Computed values

Q: What does DD-PBE0 on HSE06 geometries give for a hafnium vacancy complexed with phosphorus incorporated on the silicon sublattice in hafnon (HfSiO4) (defect charge 0, electron spin 1/2, point symmetry ~C1) (remark: this charge is never the stable one)?
A: The total spin-up minus spin-down population of the Hf atoms is -0.01 electrons, the total spin-up minus spin-down population of the O atoms is 1.01 electrons, the total spin-up minus spin-down population of the P atoms is 0.00 electrons and the total spin-up minus spin-down population of the Si atoms is -0.01 electrons.

Task: estimate the r2SCAN on HSE06 geometries result for tantalum incorporated on the hafnium sublattice complexed with lanthanum incorporated on the hafnium sublattice in orthorhombic HfO2 (Pca2_1) (defect charge -3, electron spin 1/2, point symmetry ~C1) (remark: the electron may be partly the host's own).
Answer: total spin-up minus spin-down population of the Hf atoms 0.20 electrons, total spin-up minus spin-down population of the La atoms 0.00 electrons, total spin-up minus spin-down population of the O atoms 0.28 electrons and total spin-up minus spin-down population of the Ta atoms 0.53 electrons

Task: estimate the HSE06 result for yttrium incorporated on the zirconium sublattice in ZrHfO4 (Pc) (polar orthorhombic phase, Hf/Zr in alternating (001) planes, q = +1, S = 1, approx. C1 symmetry) (remark: a lower, rearranged state exists).
Answer: total spin-up minus spin-down population of the Hf atoms -0.04 electrons, total spin-up minus spin-down population of the O atoms 2.08 electrons, total spin-up minus spin-down population of the Y atoms -0.01 electrons and total spin-up minus spin-down population of the Zr atoms -0.03 electrons